Simulation summary

Within hybrid DFT (HSE06), a Ca substitutional on Al in α-Al2O3 (charge 0, spin 1/2, about C1 symmetry, nucleus: O with 4 Al at 1.84 to 1.98 Å, 4.92 Å from the atom with the most spin) is found to have an isotropic ¹⁷O hyperfine coupling a of -3.13 MHz, an axial ¹⁷O hyperfine coupling b (A∥ = a + 2b) of -3.87 MHz, a quadrupole coupling eQVzz/h of ¹⁷O of 2.22 MHz, a field-gradient asymmetry η of 0.63, a net spin on the atom (in its Voronoi cell) of 0.021 electrons and a net s spin on the atom (in its PAW sphere) of 0.001 electrons.

A Nb substitutional on Zr in baddeleyite (ZrO2) (charge -1, spin 1, about C1 symmetry, nucleus: O with 3 Zr at 2.15 to 2.22 Å and 1 Nb at 2.28 Å, 2.28 Å from the atom with the most spin) was studied in hybrid DFT (HSE06), where its isotropic ¹⁷O hyperfine coupling a equals 0.67 MHz, its axial ¹⁷O hyperfine coupling b (A∥ = a + 2b) equals 1.46 MHz, its quadrupole coupling eQVzz/h of ¹⁷O equals 0.42 MHz, its field-gradient asymmetry η equals 0.71, its net spin on the atom (in its Voronoi cell) equals 0.045 electrons and its net p spin on the atom (in its PAW sphere) equals 0.007 electrons.

An Al–O defect pair (Al_Y–O_i) in cubic Y2O3 (space group No. 206) (charge +1, spin 1/2, on the Y site with 6 O at a mean 2.28 Å, about C1 symmetry, nucleus: O with 1 O at 1.44 Å and 3 Y at 2.24 to 2.37 Å, 3.42 Å from the atom with the most spin) was studied in r2SCAN on HSE06 geometries (remark: this charge is never the stable one; in a test radical the isotropic part was over 25% off the all-electron value), where its isotropic ¹⁷O hyperfine coupling a equals -6.51 MHz and its axial ¹⁷O hyperfine coupling b (A∥ = a + 2b) equals -11.8 MHz.

Within hybrid DFT (HSE06), a Mg–S defect pair (Mg_Si–S_O) in quartz (SiO2) (space group No. 154) (charge +1, spin 1/2, about C1 symmetry, nucleus: O with 2 Si at 1.62 Å, 2.95 Å from the atom with the most spin) (remark: this charge is never the stable one) is found to have an isotropic ¹⁷O hyperfine coupling a of -9.14 MHz, an axial ¹⁷O hyperfine coupling b (A∥ = a + 2b) of -2.68 MHz, a quadrupole coupling eQVzz/h of ¹⁷O of -5.49 MHz, a field-gradient asymmetry η of 0.21, a net spin on the atom (in its Voronoi cell) of 0.020 electrons and a net s spin on the atom (in its PAW sphere) of 0.001 electrons.

Within hybrid DFT (HSE06), a Lu–W defect pair (Lu_Hf–W_Hf) in baddeleyite-type HfO2 (charge 0, spin 1/2, about C1 symmetry, nucleus: O with 1 W at 1.93 Å and 2 Hf at 2.15 to 2.17 Å, 1.93 Å from the atom with the most spin) is found to have an isotropic ¹⁷O hyperfine coupling a of 3.66 MHz, an axial ¹⁷O hyperfine coupling b (A∥ = a + 2b) of -5.64 MHz, a net spin on the atom (in its Voronoi cell) of 0.029 electrons, a net s spin on the atom (in its PAW sphere) of -0.001 electrons and a net p spin on the atom (in its PAW sphere) of 0.001 electrons.

A Mg–W defect pair (Mg_Hf–W_Hf) in HfZrO4 (space group No. 7) (polar orthorhombic phase, Hf and Zr in alternate (001) planes, charge +1, spin 1/2, about C1 symmetry, nucleus: O with 2 Hf at 2.02 to 2.20 Å and 1 Zr at 2.16 Å, 2.64 Å from the atom with the most spin) was studied in DD-PBE0 on HSE06 geometries, where its isotropic ¹⁷O hyperfine coupling a equals -9.72 MHz, its axial ¹⁷O hyperfine coupling b (A∥ = a + 2b) equals -10.4 MHz, its quadrupole coupling eQVzz/h of ¹⁷O equals 1.75 MHz and its net spin on the atom (in its Voronoi cell) equals 0.059 electrons.

A F–N defect pair (F_O–N_O) in anatase TiO2 (charge +1, spin 1/2, about Cs symmetry, nucleus: O with 3 Ti at 1.92 to 2.00 Å, 3.05 Å from the atom with the most spin, mean of 2 alike) was studied in r2SCAN on HSE06 geometries (remark: this charge is never the stable one; in a test radical the isotropic part was over 25% off the all-electron value), where its isotropic ¹⁷O hyperfine coupling a equals -3.57 MHz and its axial ¹⁷O hyperfine coupling b (A∥ = a + 2b) equals -2.53 MHz.

Within PBEsol on HSE06 geometries, a N–Zn defect pair (N_O–Zn_Sn) in rutile SnO2 (space group No. 136) (charge -2, spin 1/2, about C2v symmetry, nucleus: O with 3 Sn at 2.02 to 2.10 Å, 2.7 Å from the atom with the most spin) is found to have an isotropic ¹⁷O hyperfine coupling a of 9.13 MHz, an axial ¹⁷O hyperfine coupling b (A∥ = a + 2b) of -1.86 MHz, a quadrupole coupling eQVzz/h of ¹⁷O of 5.86 MHz and a net spin on the atom (in its Voronoi cell) of 0.004 electrons.

Within hybrid DFT (HSE06), Li on Ga's site next to Ti on Ga's site in beta-Ga2O3 (space group C2/m) (charge +1, spin 1, on the Ga site with 4 O at a mean 1.84 Å and the Ga site with 6 O at a mean 2.00 Å, about C1 symmetry, nucleus: O with 3 Ga at 1.85 to 2.01 Å, 2.48 Å from the atom with the most spin) is found to have an isotropic ¹⁷O hyperfine coupling a of -18.0 MHz, an axial ¹⁷O hyperfine coupling b (A∥ = a + 2b) of -12.3 MHz, a quadrupole coupling eQVzz/h of ¹⁷O of 3.25 MHz, a field-gradient asymmetry η of 0.11, a net spin on the atom (in its Voronoi cell) of 0.139 electrons and a net s spin on the atom (in its PAW sphere) of 0.005 electrons.